Calculated properties

Q: What does RPBE give for W4Se5Te3 [P3m1] (-1.5% [1-100] uniaxial strain, lateral dimensions fixed)?
A: The calculated min. direct gap is 1.031 eV.

Q: What does GW (G₀W₀@PBE) give for strontium calcium fluoride (SrCaF4) [P4/mmm]?
A: The calculated min. direct gap is 10.31 eV.